elementary step RuH(PF3)2* + * → Ru(PF3)2* + H* on RuAl(100) with Al termination / harmonic transition-state theory on optB88-vdW//rev-vdW-DF2 (remark: the same calculation in rev-vdW-DF2 missed its lab check on barriers) / log10 of the forward rate constant in s⁻¹ (200 °C) 3.9 / log10 of the forward rate constant in s⁻¹ (300 °C) 5.6 / log10 of the forward rate constant in s⁻¹ (400 °C) 6.7 / log10 of the backward rate constant in s⁻¹ (300 °C, per site at unit coverages) 7.5
the reaction Mo(CH2CHCH2)Cp(CO)2* → Mo(CH2CCH2)Cp(CO)2* + H* on Mo(321) / harmonic transition-state theory on RPBE//rev-vdW-DF2 (remark: the barrier may be too low, as DFT didn't follow the whole path; the barrier may be far too high, as the path may not begin at the reactant's lowest pose) / log10 of the forward rate constant in s⁻¹ (200 °C) 12.5 / log10 of the forward rate constant in s⁻¹ (300 °C) 12.6 / log10 of the forward rate constant in s⁻¹ (400 °C) 12.7 / log10 of the backward rate constant in s⁻¹ (300 °C, per site at unit coverages) 6.8 / log10 of the reaction probability per collision from the gas (300 °C) 0.0
CH3Br(ads) → CH3(ads) + Br(ads) on Al-terminated γ-TiAl(110) / harmonic transition-state theory on rev-vdW-DF2 (remark: this method missed its lab check on barriers) / log10 of the forward rate constant in s⁻¹ (200 °C) 5.7 / log10 of the forward rate constant in s⁻¹ (300 °C) 6.9 / log10 of the forward rate constant in s⁻¹ (400 °C) 7.7 / log10 of the backward rate constant in s⁻¹ (300 °C, per site at unit coverages) -4.3 / log10 of the reaction probability per collision from the gas (300 °C) -4.8
C2H2(a) → 2 CH(a) over Ru(10-15) / harmonic transition-state theory on optB88-vdW//rev-vdW-DF2 (remark: the same calculation in rev-vdW-DF2 missed its lab check on barriers) / log10 of the forward rate constant in s⁻¹ (200 °C) 2.1 / log10 of the forward rate constant in s⁻¹ (300 °C) 4.0 / log10 of the forward rate constant in s⁻¹ (400 °C) 5.4 / log10 of the backward rate constant in s⁻¹ (300 °C, per site at unit coverages) 0.9 / log10 of the reaction probability per collision from the gas (300 °C) 0.0
TaCl5(ad) + Al(N(CH3)2)2(ad) → TaCl4(ad) + Al(N(CH3)2)2Cl(ad) on Al3Ta(110) (Al-terminated) / harmonic transition-state theory on rev-vdW-DF2 (remark: this method missed its lab check on barriers; a lower minimum lies just before the saddle) / log10 of the forward rate constant in s⁻¹ (200 °C, per site at unit coverages) 11.8 / log10 of the forward rate constant in s⁻¹ (300 °C, per site at unit coverages) 11.8 / log10 of the forward rate constant in s⁻¹ (400 °C, per site at unit coverages) 11.8
AlH(CH3)2* → Al(CH3)2* + H* on Al/Co-terminated CoAl(110) / harmonic transition-state theory on optB88-vdW//rev-vdW-DF2 (remark: the same calculation in rev-vdW-DF2 missed its lab check on barriers; it probably has a faster way to split) / log10 of the forward rate constant in s⁻¹ (200 °C) 13.0 / log10 of the forward rate constant in s⁻¹ (300 °C) 13.1 / log10 of the forward rate constant in s⁻¹ (400 °C) 13.1 / log10 of the backward rate constant in s⁻¹ (300 °C, per site at unit coverages) 12.6 / log10 of the reaction probability per collision from the gas (300 °C) 0.0
the reaction CCN* → C2* + N* on Si-terminated tetragonal MoSi2(112) / harmonic transition-state theory on RPBE//rev-vdW-DF2 (remark: a much lower path may exist) / log10 of the forward rate constant in s⁻¹ (200 °C) -9.0 / log10 of the forward rate constant in s⁻¹ (300 °C) -5.2 / log10 of the forward rate constant in s⁻¹ (400 °C) -2.6
Ti(NH2)Br3(a) → TiBr3(a) + NH2(a), TiN(100), N/Ti termination / harmonic transition-state theory on optB88-vdW//rev-vdW-DF2 (remark: the same calculation in rev-vdW-DF2 missed its lab check on barriers) / log10 of the forward rate constant in s⁻¹ (200 °C) -4.1 / log10 of the forward rate constant in s⁻¹ (300 °C) -0.9 / log10 of the forward rate constant in s⁻¹ (400 °C) 1.3 / log10 of the backward rate constant in s⁻¹ (300 °C, per site at unit coverages) 10.9
HI* + O* → OH* + I* on NbSi2 (10-12), Si-terminated surface / harmonic transition-state theory on optB88-vdW//rev-vdW-DF2 (remark: the same calculation in rev-vdW-DF2 missed its lab check on barriers; the surface itself rearranges) / log10 of the forward rate constant in s⁻¹ (200 °C, per site at unit coverages) 12.1 / log10 of the forward rate constant in s⁻¹ (300 °C, per site at unit coverages) 12.1 / log10 of the forward rate constant in s⁻¹ (400 °C, per site at unit coverages) 12.2 / log10 of the backward rate constant in s⁻¹ (300 °C, per site at unit coverages) 5.0
Mo(NH3)(PF3)* → Mo(NH2)(PF3)* + H* on the Mo/N-terminated β-Mo2N(001) surface / harmonic transition-state theory on r²SCAN+rVV10//rev-vdW-DF2 (remark: the same calculation in rev-vdW-DF2 missed its lab check on barriers) / log10 of the forward rate constant in s⁻¹ (200 °C) 5.2 / log10 of the forward rate constant in s⁻¹ (300 °C) 6.4 / log10 of the forward rate constant in s⁻¹ (400 °C) 7.3 / log10 of the backward rate constant in s⁻¹ (300 °C, per site at unit coverages) -3.6
the reaction Zn(acac)* → Zn* + acac* on Ni(111), acac: acetylacetonate / harmonic transition-state theory on rev-vdW-DF2 (remark: this method missed its lab check on barriers) / log10 of the forward rate constant in s⁻¹ (200 °C) 7.7 / log10 of the forward rate constant in s⁻¹ (300 °C) 8.4 / log10 of the forward rate constant in s⁻¹ (400 °C) 8.8 / log10 of the backward rate constant in s⁻¹ (300 °C, per site at unit coverages) 10.0
reaction Rh(acac)2* → Rh(CH3C(O)CC(CH3)O)(acac)* + H* on Al/Rh-terminated RhAl(110), acac: acetylacetonate / harmonic transition-state theory on optB88-vdW//rev-vdW-DF2 (remark: the same calculation in rev-vdW-DF2 missed its lab check on barriers; the barrier may be far too high, as the path may not begin at the reactant's lowest pose) / log10 of the forward rate constant in s⁻¹ (200 °C) 6.4 / log10 of the forward rate constant in s⁻¹ (300 °C) 7.9 / log10 of the forward rate constant in s⁻¹ (400 °C) 8.9 / log10 of the backward rate constant in s⁻¹ (300 °C, per site at unit coverages) 2.1
CH2CHCH2* dissociation to CH2CHCH* + H* on Si-terminated PtSi(011) (cell axes ordered b < a < c) / harmonic transition-state theory on optB88-vdW//rev-vdW-DF2 (remark: the same calculation in rev-vdW-DF2 missed its lab check on barriers) / log10 of the forward rate constant in s⁻¹ (200 °C) 3.1 / log10 of the forward rate constant in s⁻¹ (300 °C) 4.9 / log10 of the forward rate constant in s⁻¹ (400 °C) 6.1 / log10 of the backward rate constant in s⁻¹ (300 °C, per site at unit coverages) -0.3
H-transfer step from adsorbed CH3CH2NHCH3 to the Ir(111) surface, CH3CH2NHCH3* → CH3CHNHCH3* + H* / harmonic transition-state theory on r²SCAN+rVV10//rev-vdW-DF2 (remark: the same calculation in rev-vdW-DF2 missed its lab check on barriers) / log10 of the forward rate constant in s⁻¹ (200 °C) 6.9 / log10 of the forward rate constant in s⁻¹ (300 °C) 8.0 / log10 of the forward rate constant in s⁻¹ (400 °C) 8.7 / log10 of the backward rate constant in s⁻¹ (300 °C, per site at unit coverages) 3.6 / log10 of the reaction probability per collision from the gas (300 °C) 0.0
dissociation of adsorbed SiCl2 into adsorbed SiCl and adsorbed Cl on the Ru/Si-terminated (110) surface of CsCl-type RuSi / harmonic transition-state theory on optB88-vdW//rev-vdW-DF2 (remark: the same calculation in rev-vdW-DF2 missed its lab check on barriers) / log10 of the forward rate constant in s⁻¹ (200 °C) 6.4 / log10 of the forward rate constant in s⁻¹ (300 °C) 7.5 / log10 of the forward rate constant in s⁻¹ (400 °C) 8.2 / log10 of the backward rate constant in s⁻¹ (300 °C, per site at unit coverages) 11.4 / log10 of the reaction probability per collision from the gas (300 °C) 0.0
dissociation of TiBr4* into TiBr3* and Br* on the Si-terminated TiSi(210) surface (lattice parameters b < c < a) / harmonic transition-state theory on RPBE//rev-vdW-DF2 / log10 of the forward rate constant in s⁻¹ (200 °C) 12.5 / log10 of the forward rate constant in s⁻¹ (300 °C) 12.5 / log10 of the forward rate constant in s⁻¹ (400 °C) 12.5 / log10 of the backward rate constant in s⁻¹ (300 °C, per site at unit coverages) 7.3 / log10 of the reaction probability per collision from the gas (300 °C) -0.1